Computed values

When the neutral Ga self-interstitial (Ga_i) in rhombohedral SrCa2Zn2Ga2 (R-3m) (28 atoms per supercell, pure elements as reference) is calculated with PET-MAD-S 1.6 (machine-learned potential), the formation enthalpy is -0.51 eV.